First-principles data

DFT-r2SCAN gives LaCu2GeN (Cmcm) a colour parameter L* of 65, a CIELAB a* of 10, a CIELAB b* (+ yellow, − blue) of -3 and a CIELAB chroma C* of 11.